Computed values

ZrBeSi [P63/mmc], (11-20) surface, 5.6 Å film
functional: LDA
calculated electronic band gap: 0.00 eV

rhombohedral PbBr₂ [R3̄m]
functional: LDA
calculated electronic band gap: 2.32 eV
experimental value: PbBr2 (Pnma): band gap 4.23 eV (from exciton spectrum)

rhombohedral ZrSiC₂ [R3m]
functional: PBEsol
calculated electronic band gap: 0.95 eV

orthorhombic Ta₂TiC₃ [Immm], (001) surface plane, d_slab = 9.4 Å
functional: r2SCAN
calculated electronic band gap: 0.00 eV